[r2SCAN+U] johannsenite (CaMnSi2O6): calculated bandgap energy = 3.69 eV